Calculated properties

PET-OMat-S (machine-learned potential) run on Ruddlesden-Popper Sr2TiO4 (I4/mmm), +1% uniaxial strain along [100] finished: strain energy = 0.817 meV atom⁻¹, uniaxial stress σ (positive in tension) = 1.882 GPa
PET-OMAD-S (machine-learned potential) run on IrCo2Cu2Al10 (P4mm), +3% biaxial strain in the (001) plane, other dimensions held finished: strain energy = 20.14 meV atom⁻¹, mean in-plane stress (negative in compression) = 6.511 GPa
GFN1-xTB (tight binding) run on InGaN2 (P-4m2), +4.5% uniaxial strain along [001], other dimensions held finished: strain energy = 10.66 meV atom⁻¹, uniaxial stress σ (positive in tension) = 5.010 GPa
PBE+D3(BJ) run on CdI2-type tin(IV) selenide, -1% biaxial strain in the (0001) plane finished: strain energy = 1.962 meV atom⁻¹, mean in-plane stress (negative in compression) = -1.185 GPa
MACE-MPA-0 (machine-learned potential) run on NbWS₄, freestanding sheet, +0.8% biaxial strain in its plane finished: strain energy = 1.675 meV atom⁻¹, average in-plane stress σ2D (+ tensile, − compressive) = 1.059 N/m
EAM (force field) run on Au₃Cu (Pm-3m), +2% uniaxial strain along [001], other dimensions held finished: strain energy = 3.533 meV atom⁻¹, uniaxial stress σ (positive in tension) = 3.536 GPa
MACE-MPA-0 (machine-learned potential) run on Y2GeSiO7 (Pm), +2% biaxial strain in the (001) plane, other dimensions held finished: strain energy = 8.181 meV atom⁻¹, mean in-plane stress (negative in compression) = 4.479 GPa
PET-OMat-S+D3(BJ) (machine-learned potential) run on ordered AlSb₀.₇₅P₀.₂₅ (P-43m), -3% biaxial strain in the (001) plane, other dimensions held finished: strain energy = 21.64 meV atom⁻¹, mean in-plane stress (negative in compression) = -4.631 GPa
DFT-HSE06 run on YGaN₂ (P3m1), +2.4% biaxial strain in the (0001) plane (remark: doubtful: it includes the strain energy of another functional's geometry) finished: strain energy = 7.324 meV atom⁻¹
DFT-PBEsol run on ordered ZnS₀.₅Se₀.₅ (P3m1), +2.4% biaxial strain in the (0001) plane finished: strain energy = 9.765 meV atom⁻¹, mean in-plane stress (negative in compression) = 3.174 GPa
PET-OMat-S (machine-learned potential) run on Rb₂PdTe₂ (Immm), -1.5% biaxial strain in the (001) plane finished: strain energy = 3.206 meV atom⁻¹, mean in-plane stress (negative in compression) = -0.963 GPa
SevenNet-l3i5 (machine-learned potential) run on ordered Hf₀.₅Zr₀.₅Si (Pmc2₁), +0.8% biaxial strain in the (010) plane finished: strain energy = 1.759 meV atom⁻¹, mean in-plane stress (negative in compression) = 1.996 GPa